Simulation summary

r²SCAN gives the Co_Ti defect in hexagonal pentatitanium trisilicide (P63/mcm) (energetically preferred inequivalent site, rich-limit μ set by the bulk elements or by vacancies forming spontaneously, secondary compounds excluded) (remark: not checked against measurements) a defect formation energy of dissolved Co, Ti-rich chemical potentials, bulk Co reference of 0.98 eV and a defect formation energy of dissolved Co, Si-rich chemical potentials, bulk Co reference of -0.32 eV.
HSE06 at r2SCAN's lattice predicts that N on Si's site next to interstitial O in diamond cubic Si (Fd-3m) (charge 0, C1 symmetry, local vibrational mode: the highest of 4, an asymmetric Si-O-Si stretch) has a harmonic frequency calculated in the 64-atom host supercell with one k-point of 1094 cm-1.